Calculations on an O atom (bonded to 3 In and 1 Ga; 2.64 Å from the defect) at an O vacancy holding one H (charge -1; as H on metal; the missing O was bonded to 1 In and 2 Ga; nearest metals Ga at 1.5 Å, In at 1.6 Å, Ga at 2.3 Å, Ga at 3.3 Å and In at 3.4 Å) in amorphous InGaO_x (In/Ga = 1/2) with LAK on r²SCAN geometries (remark: such values missed their lab check; a learned potential made the glass; metals trap two of the electrons, and in HSE06 such forms are almost never as stable as charge +1) yield a NQCC C_Q for ¹⁷O of 2.77 MHz. With ωB97M-V/SMD//B3LYP-D4 with no outer waters, we obtain for the aqueous conversion of [Mn(HSO4)(H2O)5]⁺ (octahedral, sextet, ligand bound by 1 sulfuryl O, protonated at sulfuryl O) to [Mn(HSO4)(H2O)4]⁺ (octahedral, sextet, ligand bound by 2 sulfuryl O, protonated at sulfuryl O) (balanced by liquid water; ligand, in any protonation state: sulfate) (remark: not checked against measurements) a standard Gibbs energy change (ΔG°, 25 °C) of 15.8 kJ/mol. Calculations on the reactant complex of the gas-phase oxidative addition Ru(CO)3 + H2S → RuH(SH)(CO)3 (singlet) with r²SCAN-D4//ωB97X-D3(BJ) (remark: not checked against measurements) yield an enthalpy relative to the separated reactants at 298 K of -121.5 kJ/mol. With RPBE on rescaled r²SCAN geometries, we obtain for the complex of two molybdenum atoms replacing two copper atoms in Cu (Fm-3m) (supercell of 108 sites, pair distance 2.37 Å, ideal sites 2.53 Å apart, 4 shared host neighbours) (remark: the same calculation in r2SCAN missed its lab check on indium's pairs in Cu and Ag; the interaction reaches far, so further shells and periodic images may matter) an E_bind (> 0 attractive, < 0 repulsive) of 1.166 eV. Calculations on an O atom (neighbours Ga at 1.84 Å (which has 4 O), Ga at 1.98 Å (5 O), Ga at 2.00 Å (5 O)) in amorphous GaZnO_x (Ga/Zn = 5/1) (defect-free, melt-quenched sample 5, broadened by 1 eV, energy scale aligned to the experimental peak of ZnO) with r²SCAN with half a core hole (remark: not checked against measurements; a learned potential made the glass) yield a cross section at the 1st of 2 maxima in the O K-edge NEXAFS spectrum of 1.32 Mb and a maximum cross-section σ_max of O K-edge absorption peak 2 of 2 of 0.77 Mb. With DFT (PBEsol), we obtain for an anatase cell of 16 TiO2 units with 1 Be and 1 W occupying Ti positions (most favorable arrangement found, P1 symmetry, no external stress) (remark: not checked against measurements) a lowest Γ-point optical phonon frequency (48-atom cell, no LO-TO splitting) of 68 1/cm and a highest Γ-point optical phonon frequency (48-atom cell, without LO-TO splitting) of 964 1/cm. With binary-encounter-Bethe (BEB) theory on G0W0 levels//ωB97X-D3(BJ), we obtain for gaseous NbF4 (name: niobium tetrafluoride) (remark: not checked against measurements) a total ionisation cross section σ_ion for 10 eV electrons of 0.0581 Å², a total ionisation cross section σ_ion for 12 eV electrons of 0.170 Å², a total ionisation cross section σ_ion for 15 eV electrons of 0.318 Å², a total ionisation cross section σ_ion for 20 eV electrons of 1.61 Å², a total ionisation cross section σ_ion for 30 eV electrons of 4.23 Å² and a total ionisation cross section σ_ion for 50 eV electrons of 6.98 Å². Calculations on Ca replacing Al next to Zr replacing Al in alpha-Al2O3 (R-3c) (most stable configuration of each charge state) with DD-r²SCAN (remark: not checked against measurements) yield a relaxation volume of the defect with charge 0 of 22.6 Å3, a rate of change of formation energy with (001) in-plane biaxial tensile strain at charge 0 of -744 meV/% and a formation energy change per unit tensile strain under [100] uniaxial stress, defect charge 0 of -262 meV/%. With r²SCAN + Kubo-Greenwood on PBEsol geometries, we obtain for random substitution of aluminum by iridium in ScAl3 (Pm-3m) (concentration 4% on the aluminum sublattice, 2.9 per 100 sites overall, frozen ions, orientationally averaged) a ρ_0 of 52.2 μΩ-cm and a ρ_res/c (c = defect concentration) of 18 μΩ cm per % of sites. With ωB97X-D3(BJ), we obtain for the first-order saddle point on the gas-phase protolysis pathway from SiH(CH3)3 + PH3 to CH3Si(CH3)2PH2 + H2 (via the spin-singlet route) a d(Si–H) of the breaking bond of 1.92 Å, an order of the breaking silicon-hydrogen bond from Mayer analysis of 0.39, a d(H–P) of the breaking bond of 1.51 Å, an order of the breaking hydrogen-phosphorus bond from Mayer analysis of 0.72, a d(Si–P) of the forming bond of 2.35 Å and a Mayer bond order of the developing silicon–phosphorus bond of 0.82. Calculations on Ca replacing Hf next to Ti replacing Hf in m-HfO2 (charge -1, spin 1/2, about C1 symmetry, nucleus: Ti with 6 O at 1.84 to 2.16 Å, part of the defect, 2.78 Å from the atom with the most spin) with HSE06 hybrid DFT (remark: transition-metal guests' couplings missed their lab check; this charge is never the stable one) yield a ⁴⁷Ti principal hyperfine coupling constant (smallest in magnitude) of 1.98 MHz, a ⁴⁷Ti principal hyperfine coupling constant (intermediate in magnitude) of 2.16 MHz, a ⁴⁷Ti hyperfine matrix eigenvalue with the largest absolute value of 2.34 MHz and a core contribution to A_iso(⁴⁷Ti) of -1.28 MHz. With transition-state theory on rev-vdW-DF2//r²SCAN+rVV10, we obtain for the etch step (*N)3SiF + CF4(g) → (*N)2SiF2 + *N(CF3) (CF4 breaking the Si-N back bond) on amorphous Si3N4 with surface concentrations [F] = 4.3 nm⁻² and [NH] = 4.3 nm⁻² (Si site, starting coordination 1 F (1.58 Å) + 3 N (1.73, 1.77, 1.80 Å), rupture of the 1.73 Å bond, lateral cell area 1.16 nm²) (remark: r2SCAN+rVV10 missed its lab check on barriers; a lower path may exist; a structure isn't fully relaxed; its edge-sharing tetrahedra may be unusually reactive; one patch of a glass that a learned potential made; one site of one small amorphous model; the surface is metastable, as it has a lower form) a log10 of the reaction rate per free site in s⁻¹ from the gas phase at 1 Torr and 25 °C of -52.2, a log10 of the reaction rate per free site in s⁻¹ from the gas phase at 1 Torr and 250 °C of -28.8, a log10 of the reaction rate per free site in s⁻¹ from the gas phase at 1 Torr and 600 °C of -16.1, a log₁₀[k(25 °C)/s⁻¹] for reaction from the adsorbed complex of -45.7, a log₁₀[k(250 °C)/s⁻¹] for reaction from the adsorbed complex of -21.0 and a log₁₀[k(600 °C)/s⁻¹] for reaction from the adsorbed complex of -7.8.